DFT results

Si₃Ge:Bi (P-4m2, [Bi] = 2.5×10²⁰ cm⁻³, 2.08% of Ge sites), chemically ordered alloy, ordered neutral dopants, lattice constants fixed at pristine r2SCAN values, dopant site symmetry -42m
functional: DFT (r2SCAN)
remark: not checked against measurements
average Bi nearest-neighbor distance: 2.632 Å
distance of Bi from the ideal lattice position: 0.00 Å
average distance from the original host atom to its nearest neighbors before substitution: 2.396 Å